formula, space group, case, theory, remark, Se 3d BE shift vs. pristine crystal [eV]
2H-WSe2, P63/mmc, "P on Se's site next to a vacancy of Se, 2H polytype, at the measured lattice, charge -1, atom: Se with 3 W at 2.49 to 2.51 Å, 3.5 Å from the defect", HSE06 ΔSCF on r2SCAN geometries, "such values missed their lab check, which had only other elements", -0.50